First-principles data

Compound & Case & Theory & Remark & Energy of the pre-reaction complex relative to the gas-phase molecule and the bare glass [eV] \\
\hline
sp²-bonded amorphous phase of BN & reaction B-N + HBr → B-Br + H-N of one molecule with one B-N bond, one representative bond, d(B–N) = 1.44 Å, forming ∠B–N–B = 110° and 119°, attacked B bound to 3 N, leaving N to 3 B & PBE0-D3(BJ) on r²SCAN+rVV10 geometries & not checked against measurements; the glass is a bond-switching model & 0.37 \\
hydrogenated amorphous silicon, with 10% H (modelled as H12Si108) & reaction Si-Si + H2S → Si-SH + H-Si of one molecule with one Si-Si bond, at one 2.36 Å bond picked as typical, with the attacked Si bonded to 4 Si, and the leaving Si to 4 Si at angles of 88°, 102° and 111° to the bond & rev-vdW-DF2 on r²SCAN+rVV10 geometries & not checked against measurements; a learned potential made the glass; other bonds change too; some cells of the glass have a lower form & 2.04 \\
amorphous-phase Ta$_{3}$N$_{5}$ & reaction Ta-N + NH3 → Ta-NH2 + H-N of one molecule with one Ta-N bond, for a single typical 2.06 Å bond, target Ta 5-fold coordinated by N, leaving N 4-fold by Ta at 100°, 112° and 134° to the bond & r²SCAN on r²SCAN+rVV10 geometries & not checked against measurements; a learned potential made the glass; other bonds change too; the search is unsure in glasses with a metal & 1.03 \\
amorphous-phase InGaZnO$_{4}$ & reaction Ga-O + NH3 → Ga-NH2 + H-O of one molecule with one Ga-O bond, local geometry of one site picked for a low-energy final state: 1.85 Å bond from the attacked Ga (5 O ligands) to the leaving O (bound to 1 Ga and 2 In, angles to the bond 97° and 150°) & r²SCAN on r²SCAN+rVV10 geometries & not checked against measurements; a learned potential made the glass; other bonds change too; the search is unsure in glasses with a metal; includes a lasting rearrangement of the glass & 0.08 \\
amorphous Si$_{44}$O$_{66}$ (SiOₓ, x = 1.5) & reaction Si-O + HCl → Si-Cl + H-O of one molecule with one Si-O bond, for one 1.66 Å bond between the attacked Si (bound to 2 O, 2 Si) and the leaving O (bound to 2 Si, bond angle 145°), selected for a low-energy transition state & rev-vdW-DF2 on r²SCAN+rVV10 geometries & not checked against measurements; the glass is a bond-switching model & -0.36 \\
amorphous-phase CaMgSi$_{2}$O$_{6}$ & reaction Ca-O + H2 → Ca-H + H-O of one molecule with one Ca-O bond, one representative 2.36 Å Ca–O bond, attacked Ca bonded to 6 O, leaving O bonded to 1 Si, 1 Mg and 1 Ca at 104° and 129° to the bond & PBE0-D3(BJ) on r²SCAN+rVV10 geometries & not checked against measurements; a learned potential made the glass; the search is unsure in glasses with a metal & -0.06 \\
SiO$_{2}$ (amorphous, low density) & reaction Si-O + HCl → Si-Cl + H-O of one molecule with one Si-O bond, at a typical Si–O–Si linkage of 123°, breaking bond 1.62 Å, target Si bonded to 4 O, leaving O to 2 Si & rev-vdW-DF2 on r²SCAN+rVV10 geometries & not checked against measurements; the glass is a bond-switching model & -0.33 \\
organosilicate glass (SiCOH) with CH2 as a quarter of its bridges (modelled as Si32C16O48H32) & reaction Si-C + HBr → Si-Br + H-C of one molecule with one Si-C bond, at one 1.85 Å bond picked as typical, with the attacked Si bonded to 2 O and 2 C, and the leaving C to 2 H and 2 Si at angles of 109°, 109° and 110° to the bond & r²SCAN+rVV10 & not checked against measurements; the glass is a bond-switching model & 0.22 \\
non-crystalline SiOCN with 11 atom % H (represented by Si$_{40}$O$_{40}$N$_{18}$C$_{10}$H$_{14}$) & reaction Si-N + CH3OH → Si-OCH3 + H-N of one molecule with one Si-N bond, local environment of one typical 1.78 Å bond: 1 O, 2 N and 1 C around the attacked Si, 3 Si around the departing N, with angles of 109° and 126° to the bond at the latter & r²SCAN+rVV10 & not checked against measurements; the glass is a bond-switching model & -0.25 \\
amorphous-phase Hf$_{2}$Si$_{2}$O$_{5}$N$_{2}$ & reaction Hf-O + H2 → Hf-H + H-O of one molecule with one Hf-O bond, for one typical 2.33 Å bond joining the target Hf (neighbors: 5 O, 2 N) to the leaving O (neighbors: 1 Si, 2 Hf, angles to this bond 87° and 108°) & rev-vdW-DF2 on r²SCAN+rVV10 geometries & not checked against measurements; a learned potential made the glass; the search is unsure in glasses with a metal & 0.46 \\
amorphous-phase MgSiO$_{3}$ & reaction Si-O + H2 → Si-H + H-O of one molecule with one Si-O bond, at one 1.65 Å bond of the attacked SiO4 unit, selected for low transition-state energy, the leaving O bound to 1 Si and 2 Mg at 93° and 113° from the bond & rev-vdW-DF2 on r²SCAN+rVV10 geometries & not checked against measurements; a learned potential made the glass; the search is unsure in glasses with a metal & 0.17 \\
silicon-rich amorphous SiN:H containing 13 at.% hydrogen (modeled as Si$_{52}$N$_{56}$H$_{16}$) & reaction Si-N + HCl → Si-Cl + H-N of one molecule with one Si-N bond, at one 1.76 Å bond picked for a low product, with the attacked Si bonded to 1 H, 2 N and 1 Si, and the leaving N to 3 Si at angles of 119° and 125° to the bond & r²SCAN on r²SCAN+rVV10 geometries & not checked against measurements; the glass is a bond-switching model & -0.07 \\
amorphous As2Se3 & reaction Se-Se + H2 → Se-H + H-Se of one molecule with one Se-Se bond, at one 2.37 Å bond picked as typical, with the attacked Se bonded to 1 Se and 1 As, and the leaving Se to 1 Se and 1 As at an angle of 101° to the bond & rev-vdW-DF2 on r²SCAN+rVV10 geometries & not checked against measurements; a learned potential made the glass & 0.05 \\
amorphous Si$_{40}$O$_{70}$ (SiOₓ, x = 1.75) & reaction Si-O + HCl → Si-Cl + H-O of one molecule with one Si-O bond, for cleavage of one representative 1.62 Å bond between the attacked Si, bound to 3 O and 1 Si, and the leaving O, bridging 2 Si at 156° & r²SCAN+rVV10 & not checked against measurements; the glass is a bond-switching model & 0.86 \\
amorphous ZrO2 & reaction Zr-O + H2S → Zr-SH + H-O of one molecule with one Zr-O bond, at one 2.01 Å bond picked for a low transition state, with the attacked Zr bonded to 6 O, and the leaving O to 3 Zr at angles of 99° and 151° to the bond & rev-vdW-DF2 on r²SCAN+rVV10 geometries & not checked against measurements; a learned potential made the glass; other bonds change too; the search is unsure in glasses with a metal & 1.20 \\